Simulation summary

HSE06+D3(BJ) gives a two-dimensional (2D) nanosheet of Sc3CF3 in R-3, no. 148 (number of layers: 2) a work function of 3.0 eV. HSE03 gives the (100) WV9 surface in P21/m, no. 11 (slab thickness = 14.0 Å) a work function of 3.8 eV.